DFT results

1. Pd–Ir pair (neutral atoms, isolated), lowest-energy electronic state found: scalar-relativistic r²SCAN energy of the next electron configuration found above the lowest (1.2 Å apart) 0.42 eV, energy of the next electron configuration found above the lowest (1.3 Å apart) 0.46 eV, energy of the next electron configuration found above the lowest (1.4 Å apart) 0.80 eV, energy of the next electron configuration found above the lowest (1.6 Å apart) 0.88 eV, energy of the next electron configuration found above the lowest (1.8 Å apart) 0.48 eV, energy of the next electron configuration found above the lowest (2 Å apart) 0.11 eV
2. reaction SiCH3* → CH3* + Si* on Si-terminated ZrSi2(021) (axes c < a < b): harmonic transition-state theory on optB88-vdW//rev-vdW-DF2 (remark: the same calculation in rev-vdW-DF2 missed its lab check on barriers) log10 of the forward rate constant in s⁻¹ (200 °C) -5.0, log10 of the forward rate constant in s⁻¹ (300 °C) -2.0, log10 of the forward rate constant in s⁻¹ (400 °C) 0.1, log10 of the backward rate constant in s⁻¹ (300 °C, per site at unit coverages) -3.7
3. amorphous Ga-Zn-O with Ga:Zn = 1:2, Zn atom (with a share of the trapped electrons; neighbours O at 1.94, 1.98 and 2.00 Å; nearest metal Zn at 2.50 Å; 1.76 Å from the defect) at an O vacancy holding one H (charge -1; as H on metal; the missing O was bonded to 4 Zn; nearest metals Zn at 1.6 Å, Zn at 1.8 Å, Zn at 1.9 Å, Zn at 2.1 Å and Zn at 2.9 Å): HSE06 on r²SCAN geometries (remark: such values missed their lab check; a learned potential made the glass; it may ionize in a larger cell; metals trap two of the electrons, and in HSE06 such forms are almost never as stable as charge +1) quadrupole coupling C_Q of ⁶⁷Zn 14.0 MHz, field-gradient asymmetry η 0.49
4. hcp Ru(0001) / ~10 Å melt-quenched Ta2N / hcp Ru(0001) junction, minimum-energy sample out of 3 small ones, bottom layer first, close-packed directions ∥: LAK + Landauer transport (remark: the same calculation in r2SCAN missed its lab check on sharp joins of pure metals; a learned potential made the glass; the film is partly ordered) specific resistance 3.48 fΩ m², mean electron reflection probability 85.5 %, Landauer conductance per area 0.2456 ×10¹⁵ S/m²
5. amorphous Al2O3/amorphous In3GaZn2O8 heterostructure, In atom (bonded to 5 O at 2.01 to 2.30 Å; 6.2 Å into the amorphous In3GaZn2O8 from the interface) in a stack: hybrid DFT (HSE06) (remark: one small model of the interface) intrinsic-atomic-orbital (IAO) charge of In (ground state) 1.18 e
6. Cl on O's site in amorphous In-Ga-Zn oxide (In:Ga:Zn = 3:2:1), mean over sites: DFT (r2SCAN) (remark: a learned potential made the glass; not checked against measurements) reaction energy of filling the O vacancy (negative if favourable) (from ½Cl2, charge 0 when empty and +1 when filled, Fermi level at the conduction band minimum) -2.25 eV, reaction energy of filling the O vacancy (negative if favourable) (from ½Cl2, charge +2 when empty and +1 when filled, Fermi level at the conduction band minimum) -1.79 eV
7. an SnS-type monolayer of SnS, in a form with the polar displacement along the diagonal, on its own relaxed lattice: DFT (LDA) (remark: not checked against measurements) energy relative to the polar form 0.31 meV per 4-atom cell
8. unsupported 6-cation-layer (001) slab cleaved from ferroelectric o-Hf0.5Zr0.5O2 (Pca21), polar axis c, Hf and Zr in alternate planes, 1×2 cell, with 2 × (OH⁻ added on the positive face and H⁺ added on the negative face), doped with 2 Y for Hf and 1 O vacancy per 53 Å² cell, dopants in the outermost cation layer at the polarization's negative face: r²SCAN+rVV10 (remark: not checked against measurements; sensitive to the arrangement of H) change on doping in the vacuum-level step (polarization's positive face minus polarization's negative face) -0.77 eV
9. magnesium-doped ZrO2, monoclinic P21/c polymorph, 3.12% cation-site substitution, 1.56% of O sites vacant as compensation, coherent with the (001) plane of the polar phase at -2% biaxial strain, in its own most stable orientation, one SQS supercell (Zr31MgO63): DFT (r2SCAN) (remark: not checked against measurements) mean static permittivity (at fixed strain) 18.7, static permittivity normal to the film (at fixed strain, with its long axis along the film's normal and its twofold axis in the film's plane) 16.1, mean optical permittivity 4.80, lowest principal static permittivity (at fixed strain) 15.9, middle principal static permittivity (at fixed strain) 19.8, highest principal static permittivity (at fixed strain) 20.3
10. bixbyite In2O3, complex of a N-on-O substitution and a Si-on-In substitution, charge +1, spin 1/2, on the In site with 6 O at a mean 2.19 Å, about C1 symmetry, nucleus: O with 1 Si at 1.68 Å and 2 In at 2.47 to 2.48 Å, 2.74 Å from the atom with the most spin: r²SCAN on HSE06 geometries (remark: this charge is never the stable one; in a test radical the isotropic part was over 25% off the all-electron value) isotropic ¹⁷O hyperfine coupling a -10.3 MHz, axial ¹⁷O hyperfine coupling b (A∥ = a + 2b) -7.50 MHz
11. Si, complex of a substitutional Au impurity and a substitutional B impurity, charge +1, spin 1/2, about C3v symmetry, nucleus: Si with 4 Si at 2.35 to 2.36 Å, 5.74 Å from the atom with the most spin, mean of 3 alike: r²SCAN on HSE06 geometries (remark: sensitive to the k-mesh; the isotropic part lacks core polarization) isotropic ²⁹Si hyperfine coupling a -6.54 MHz, axial ²⁹Si hyperfine coupling b (A∥ = a + 2b) -1.58 MHz
12. HfN adsorbed on Hf/N-terminated HfN(100): optB88-vdW//rev-vdW-DF2 (remark: the same calculation in rev-vdW-DF2 missed its lab check; the program warned about an electronic state) formation energy (against Hf(s), NH3(g) and H2(g)) 0.16 eV
13. single Ir atom adsorbed on a free-standing 1H-MoS2 monolayer containing one substitutional Nb at one Mo site: HSE06+rVV10 on r²SCAN+rVV10 geometries (remark: the same calculation in r2SCAN+rVV10 missed its lab check) binding energy (at its deepest site, against the free atom, positive if bound) 4.09 eV, energy relative to the free atom (at the transition state for passing through) -1.27 eV, energy relative to an adatom on the pristine sheet (at its deepest site) -1.06 eV, energy relative to an adatom on the pristine sheet (at the transition state for passing through) 1.76 eV
14. Ca-doped tetragonal (P42/nmc) ZrO2 with Ca on 6.25% of cation sites and compensating vacancies on 3.12% of O sites, coherent with the (001) plane of the polar phase at -2% biaxial strain, in its own most stable orientation, one SQS supercell (Zr30Ca2O62): DFT (r2SCAN) (remark: not checked against measurements) theoretical band gap (counting any defect levels) 4.5 eV
15. the Σ3 (112)[1-10] symmetric tilt grain boundary in rock-salt TaC: DFT-PBEsol (remark: not checked against measurements) grain boundary energy 2.278 J/m²
16. OH-terminated amorphous SiO2 (4.1 OH nm⁻²), reaction Ru(chd)(CO)3 → Ru(chd)(CO)2* + CO (Ru(chd)(CO)3 = tricarbonyl(1,3-cyclohexadiene)ruthenium) at a full inhibitor layer of (dimethylamino)trimethylsilane (bound by SiMe3(NMe2) + H* → SiC3H9* + C2H7N; 2.8 per nm²), less one molecule per cell,, simulation cell cross-section 1.45 nm²: optB88-vdW//r²SCAN+rVV10 (remark: not checked against measurements; one patch of a glass that a learned potential made; the slab has a lower form) transition-state energy (relative to the separated reactants) 0.73 eV, activation barrier (from the adsorbed state) 1.63 eV, shift of the transition-state energy by the inhibitor (inhibited less uninhibited surface, each at its best site) 0.15 eV
17. alpha-Al2O3 in R-3c, N on O's site next to interstitial H, charge 0, C1 symmetry: PBEsol at r²SCAN's lattice distance H···O (to the nearest acceptor that the defect's H faces) 1.845 Å, bond length N-H (at the defect) 1.038 Å
18. the reaction CH3CHC(O)CHCHCCH* → CH2CHC(O)CHCHCCH* + H* on Mo(110): r²SCAN+rVV10//rev-vdW-DF2 (remark: the same calculation in rev-vdW-DF2 missed its lab check) activation barrier from the adsorbed reactant 0.41 eV
19. Rh in Fm-3m, #225, C interstitial migration: PBEsol + harmonic transition-state theory on rescaled r²SCAN geometries and vibrations (remark: the same calculation in r2SCAN missed its lab check on diffusivities) log10 of the diffusivity in m²/s (100 °C) -31.3, log10 of the diffusivity in m²/s (400 °C) -20.1, log10 of the diffusivity in m²/s (800 °C) -14.9, activation energy of diffusion (Arrhenius slope at 400 °C) 1.86 eV, log10 of the diffusion prefactor D0 in m²/s (400 °C) -6.2
20. amorphous In-Ga-Zn oxide (In:Ga:Zn = 4:1:1), O atom (bonded to 2 In and 1 Ga; 2.97 Å from the defect) at interstitial H (charge -1; as H on metal; nearest metals In at 1.9 Å, Zn at 2.0 Å, In at 2.0 Å, Ga at 3.2 Å and In at 3.5 Å): LAK on r²SCAN geometries (remark: such values missed their lab check; a learned potential made the glass; usually not the lowest form at this charge) quadrupole coupling C_Q of ¹⁷O 5.44 MHz
21. gas-phase dissociative ionization e⁻ + AlMe2(O2CH) → AlMe2 + O2CH⁺ (rearranged) + 2 e⁻: CCSD(T)//ωB97X-D3(BJ) (remark: not checked against measurements) thermochemical threshold energy at 0 K 13.60 eV
22. gaseous TeH(SiH3), name: hydrido(silyl)tellurium: ωB97X-D3(BJ) Hirshfeld charge on the Te atom -0.05 e, Hirshfeld charge on the lone H on the central Te 0.01 e, Hirshfeld charge on the silyl ligand 0.03 e
23. amorphous In-Zn-O with In:Zn = 1:2, O vacancy holding one H (charge 0; with one electron trapped on metals): LAK on r²SCAN geometries (remark: not checked against measurements; a learned potential made the glass; such forms are almost never the stable ones; most sites may ionize in a larger cell) standard deviation of the whole ESR pattern from In, Ga and H hyperfine splittings (mean over 5 sites) 250.2 mT, standard deviation of the whole ESR pattern from In, Ga and H hyperfine splittings (lowest of 5 sites) 4.9 mT, standard deviation of the whole ESR pattern from In, Ga and H hyperfine splittings (highest of 5 sites) 602.8 mT, scatter (1σ) of the standard deviation of the whole ESR pattern from In, Ga and H hyperfine splittings (over 5 sites) 220.6 mT
24. a-InGaZnO (In:Ga:Zn = 10:1:1), In atom (bonded to 6 O; 3.27 Å from the defect) at interstitial H (charge +1; as a hydroxyl; nearest metals In at 2.6 Å, In at 2.7 Å, In at 2.7 Å, Ga at 2.9 Å and In at 3.0 Å): DFT (r2SCAN) (remark: not checked against measurements; a learned potential made the glass; without the cell's charged background, about 0.2 eV higher per unit of positive charge; with the core hole its sign may differ) initial-state In 1s binding-energy shift (relative to its element's mean in the defect-free film) -0.07 eV, initial-state In 1s binding-energy shift (relative to the same atom without the defect) 0.07 eV
25. Σ3 (111)[1-10] symmetric tilt grain boundary in fluorite NiSi2: RPBE (remark: not checked against measurements) work of separation 1.10 J/m²
26. Al in place of one Cu atom 3.5 Å below the Al-terminated θ-CuAl2(001) surface: RPBE on rescaled rev-vdW-DF2 geometries (remark: the same calculation in rev-vdW-DF2 missed its lab check on pure metals) substitution energy (Al taken from solid Al, Cu returned to solid Cu) 0.83 eV
27. one O2 molecule on free-standing monolayer 1H-WS2 with two S vacancies, one in each face and as close as they can be: RPBE-D3(0) on r²SCAN+rVV10 geometries (remark: r2SCAN+rVV10 missed its lab check on the few such cases measured; one such state, which may not be the lowest) energy relative to the free gas (dissociated and chemisorbed) -8.01 eV
28. bare Pt(111) slab, one impact of a neutral 14.3 eV Xe atom, angle to normal: 45°, impact parameters: 0.70 Å and 1.57 Å (two top-layer Pt atoms), slab temperature: 0 K, time: at max. force on projectile: PBEsol on r²SCAN geometries (remark: not checked against measurements; one trajectory, not a mean) potential energy (relative to the slab at rest and the projectile far away) 6.66 eV
29. A15 V3Ir, r2SCAN lattice parameters and atomic positions: LAK + Boltzmann transport with a constant relaxation time (remark: the same calculation in r2SCAN missed its lab check on Hall coefficients for a constant mean free path; the mean Hall coefficient's sign depends on the scattering that is assumed) ordinary weak-field Hall coefficient at 295 K (negative if electron-like) -0.196 ×10⁻¹⁰ m³/C
30. surface reaction Ti(CH3)Cl3* → Ti(CH3)Cl2* + Cl* on the Al-terminated γ-TiAl(110) surface: harmonic transition-state theory on RPBE//rev-vdW-DF2 (remark: may include the slab's own magnetism) log10 of the backward rate constant in s⁻¹ (300 °C, per site at unit coverages) 11.9
31. thermal ALD cycle Ir(CH2CHCH2)3/purge/O2/purge/H2/purge for Ir growth on Ir(211), doses: 10 Pa for 2 s then 100 Pa for 10 s then 100 Pa for 10 s, with 5 s purges: a mean-field microkinetic model on RPBE//rev-vdW-DF2 (worse than guessing on published processes) (remark: this model missed its lab check; every site acts as a step edge in the model; the precursor already loosens a ligand as it lands; the model has no sink for the precursor's carbon, so any that stays limits growth; self-limited growth) net Ir growth per cycle (100 °C) 1.8 atoms/nm²
32. hexagonal ZnO (P63mc) with Mo substituting for 6.25% of the Zn atoms (2.6×10²¹ cm⁻³), periodic dopants in charge state q = 0, undoped lattice parameters from r2SCAN, w/o SOC: DFT (r2SCAN) (remark: not checked against measurements) magnetic moment per dopant 2.93 μB, magnetic moment on Mo 2.31 μB, magnetic moment on Mo's neighbors 0.18 μB